First-principles data

| crystal | space group | case | theory | result |
|---|---|---|---|---|
| Mg1 Sb4 Te7 | P-3m1 | - | r2SCAN+rVV10 | density 6.11 g/cm³; energy above competing phases 5 meV/atom; cohesive energy 2.82 eV/atom |
| BaZn2O3 | Immm | - | PBEsol, with HSE06's band energies | acoustic phonons' share of the electrons' resistance, to the nearest 5% 0.00 %; momentum relaxation time of electrons 22 fs; electron mobility from full matrix elements, along the best axis 120 cm²/(V s); size of the Seebeck coefficient with 10¹⁸ electrons per cm³, by that model 300 μV/K; electrons' density-of-states mass on HSE06's bands 0.32 mₑ; weighted electron mobility, the mobility times the density-of-states mass to the power 3/2 22 cm²/(V s) |
| Bi4 Fe3 O12 Sc1 | C2 | gap: HSE06, wavelength: 248, period: 100, width: 30, height: 150 | Meep, on r2SCAN with the gap of HSE06 | wire-grid extinction ratio at 248 nm 18.9 dB; wire-grid transmittance at 248 nm 50 % |
| LiNbO3-type MgSnO3 | - | - | DFT (r2SCAN) | Debye mean of the sound speeds 4.63 km/s; highest sound speed in any direction 7.44 km/s; lowest sound speed in any direction 4.10 km/s; acoustic impedance of a polycrystal 41.9 MRayl; least lattice thermal conductivity at 300 K by Cahill's model 1.36 W/(m K) |